DFT results

Compound & Symmetry & System & Functional & Remark & Result \\
\hline
wurtzite gallium(III) nitride & P6$_3$mc, hexagonal & Li–vacancy complex (Li$_\text{Ga}$–V$_\text{N}$), net magnetization 1 μB (q = 0), 0 μB (q = -1), metastable geometry for q = -1 & DD-r2SCAN & one charge is never the lowest (negative U); such values missed their lab check & luminescence band width at 0 K for capture of an electron by the defect with charge 0 0.43 eV; full width at half maximum of the emission band at 0 K for hole capture at charge -1 0.39 eV \\
monoclinic zirconium oxide & - & substitutional Rh on the Zr site, M$_{tot}$ = 1 μ_B at q = -2, M$_{tot}$ = 0 μ_B at q = -3 & r²SCAN & one charge is never the lowest (negative U); the host also self-traps holes; such values missed their lab check & full width at half maximum of the emission band at 0 K for hole capture at charge -3 0.47 eV \\